First-principles data

We ran WC on D022 NbPd3 (applied [110]–[001] shear of +5.4%) and found that its electronic density of states near the Fermi level (within about 0.2 eV) is 0.475 states/eV per atom, its Fermi velocity averaged over the Fermi surface is 4.562 10⁵ m/s, its strain energy is 16.88 meV atom⁻¹ and its tangential stress is 6.703 GPa.
When tetragonal SrYGa (P4/nmm, #129) is calculated with HSE06, the theoretical energy band gap is 0.00 eV.